- tetragonal Sr2MnNiO6 (P4/mmm, tetragonal): PBEsol (remark: doubtful) magnetic moment per atom 0.2 Bohr magnetons per atom
- FeSi-type RuSi (P213, cubic): PET-OMat-S (machine-learned potential) arithmetic mean of the Voigt and Reuss shear moduli 86.80 GPa, aggregate Young's modulus Y (VRH) 226.2 GPa, C11 260.1 GPa, C12 157.4 GPa, C44 123.3 GPa